{"compound": "slab of Si(111) whose top-layer atoms are each capped with one H", "system": "etch step (*Si)3Si• + PF5(g) → (*Si)3SiF + PF4(g) (the dangling bond taking F from PF5), simulation cell of 1.15 nm²", "method": "HSE06-D3(BJ)//r2SCAN+rVV10", "remark": "this method missed its lab check on barriers; semilocal DFT tends to lower or remove radicals' barriers", "activation energy Ea with respect to the adsorbed reactant state [eV]": 1.03, "transition-state energy relative to the separated reactants [eV]": 0.78, "reverse activation energy relative to the adsorbed products [eV]": 1.20, "overall reaction barrier, taken as the greatest climb from any state to a later one on the energy profile including desorption [eV]": 1.03}
{"compound": "α-cristobalite SiO2(101) with 4.9 single silanols per nm²", "system": "reaction O-H* + AlCl3 → O-AlCl2* + HCl (first ligand exchange), 1.63 nm² cell", "method": "ωB97M-V//r2SCAN+rVV10", "remark": "r2SCAN+rVV10 missed its lab check on barriers; a lower path may exist", "energy barrier measured from the adsorbed state [eV]": 0.58, "transition-state energy relative to the separated reactants [eV]": -1.10, "reverse activation energy from the adsorbed products [eV]": 0.54, "energetic span of the reaction path, desorption included (largest rise from any state to a later one) [eV]": 0.67}